{"formula": "RbK2Cu3P2 (rubidium potassium copper phosphide)", "sg": "No. 166", "xc": "r²SCAN", "volume [Å³ per atom]": 23.7}
{"formula": "BeCu2SiSe2S2", "sg": "No. 38", "case": "superlattice with a 3 + 3 repeat", "xc": "PBEsol", "remark": "doubtful: the cells may differ in a second way, such as a distortion that only some of them made, so their differences needn't come from the stated change", "calculated band gap [eV]": 0.00}
{"formula": "Hf2Fe3As2 (hafnium iron arsenide)", "sg": "No. 160", "xc": "PBEsol", "energy of formation [eV per atom]": -0.51}
{"formula": "intermetallic HfZrCu2Ga2", "sg": "No. 164", "case": "superlattice with a 1 + 1 repeat", "xc": "r²SCAN", "calculated band gap [eV]": 0.00}